Simulation summary

According to DFT (r2SCAN), K4Sc14S21 [Cm] has an atomic volume of 22.9 A^3/atom.
According to DFT (r2SCAN), tetragonal barium scandium iridium germanide BaSc₂IrGe [P4/nmm, no. 129] has an atomic volume of 27.4 A^3/atom.